DFT results

At the HSE06 level, Ag7Al (space group Fmmm) (remark: without LO-TO splitting) shows a highest zone-center phonon frequency of 185 cm⁻¹.

According to SevenNet-l3i5 (machine-learned potential), ordered RbPbAs0.5P0.5 (space group R3m, rhombohedral) has a bulk modulus of 20 GPa.

According to r²SCAN+D3(BJ), Pt2 S10 Sn2 Ta1 (space group C2/m, monoclinic) (on the lattice of TaSn2Pt2Se10) has a density of states within about 0.4 eV of the Fermi level of 0.261 states/eV per atom.

According to HSE06, NiAs-type BaO (-2.4% biaxial strain in the (11-20) plane) has a volume of 19.9 Å³ per atom.

According to HSE06@PBE, a 2D sheet of ordered Sb2S1.5Se1.5 (remark: doubtful) has an electron affinity of 4.22 eV.

At the AM05 level, Cr3 In4 Mn4 Mo4 W1 (space group P-43m, cubic) (remark: doubtful: it includes the strain energy of another functional's geometry) shows a formation energy of 0.36 eV per atom.

At the r²SCAN+rVV10 level, Cd1 K1 Li1 O2 (space group C2/m, monoclinic) shows a formation energy of -1.55 eV per atom.

According to r²SCAN+D3(BJ), ordered MoS1.25Se0.5Te0.25 (space group P3m1, trigonal) has a theoretical band gap of 0.00 eV.

At the r2SCAN level, C3 Si3 Sn2 (space group Amm2, orthorhombic) shows a formation energy of 0.80 eV per atom.

At the PBEsol level, In1 Sb1 Se2 (space group C2/m, monoclinic) shows a formation energy of -0.31 eV per atom.

At the r2SCAN level, Fe5 Mn1 Pd1 Pt1 (space group Amm2, orthorhombic) (remark: doubtful: it includes the strain energy of another functional's geometry) shows a formation energy of -0.08 eV per atom.

According to PBEsol, In1 Lu4 Pd5 (space group P4/mmm, tetragonal) has an elastic constant C33 of 176.7 GPa, an elastic constant C44 of 45.10 GPa, a Poisson's ratio (Hill average) of 0.329, a longitudinal speed of sound in a polycrystal of 3.862 km/s, a transverse speed of sound in a polycrystal of 1.952 km/s and an elastic Debye temperature of 243.9 K.